Task: estimate the optB86b-vdW result for the Zn-Zr-Bi compound ZnZrBi (P4/nmm).
Answer: theoretical bandgap 0.00 eV